| crystal | space group | case | method | remark | result |
|---|---|---|---|---|---|
| adsorbed O atom on Ir(111) | - | - | rev-vdW-DF2 | this method missed its lab check | energy of formation from H2O(g) and H2(g) 0.44 eV |
| gas-phase DEA channel Pt(PF3)4 + e⁻ → Pt(PF3)3⁻ + PF3 | - | - | ωB97M-V//ωB97X-D3(BJ) | not checked against measurements | minimum energy thermochemically required for the reaction at 0 K -0.38 eV |
| RuOF3_ads on ruthenium (0001) | - | - | detailed balance with unit sticking on optB88-vdW//rev-vdW-DF2 | the same calculation in rev-vdW-DF2 missed its lab check on binding energies | common logarithm of the desorption rate coefficient k_des in s⁻¹ at 200 °C -29.2; common logarithm of the desorption rate coefficient k_des in s⁻¹ at 300 °C -20.9; common logarithm of the desorption rate coefficient k_des in s⁻¹ at 400 °C -15.0 |
| ceria (CeO2) | #225 | point defect As(i) | r²SCAN | - | arsenic Bader net charge at a total defect charge of +5 2.69 e; arsenic Bader net charge at a total defect charge of +3 1.66 e |